DFT-r2SCAN predicts that ZnCaGe₂O₆ [C2/c] has a nearest-neighbour Ge–O distance of 1.73 angstrom, a nearest-neighbour Zn–O distance of 1.90 angstrom and a nearest-neighbour Ca–O distance of 2.31 angstrom.
r2SCAN+rVV10 predicts that C₈H₂Ag₅N₅O₉ [P1̄] has a CBM effective mass of 1.60 m₀.